CoNiAl6 (P-6m2), Zn on the Al site (next to 3 Ni), 16.7% Zn substitution by PBEsol → average DOS within approximately ±0.4 eV of the Fermi level 0.223 states/eV per atom
Ru3Al2Ge (P2/m) by r2SCAN+rVV10 → average DOS within approximately ±0.4 eV of the Fermi level 0.549 states/eV per atom
CaMgSc2Zn4 (R-3m) by MS-PBEl → average DOS within approximately ±0.4 eV of the Fermi level 0.513 states/eV per atom
V3Ag2 (I4/mmm) by HSE06 → average DOS within approximately ±0.4 eV of the Fermi level 0.568 states/eV per atom
Hf2CN (R3m) by PBEsol → average DOS within approximately ±0.4 eV of the Fermi level 0.327 states/eV per atom
Y4PtGa3 (Cm) by PBEsol (remark: doubtful: it relaxed to a cell whose proportions differ from the given one's by over 8%) → average DOS within approximately ±0.4 eV of the Fermi level 0.814 states/eV per atom
Sr2CuO3 (Immm) by HSE06 → average DOS within approximately ±0.4 eV of the Fermi level 0.089 states/eV per atom
AgCu2In4 (Fmm2) by r²SCAN → average DOS within approximately ±0.4 eV of the Fermi level 0.367 states/eV per atom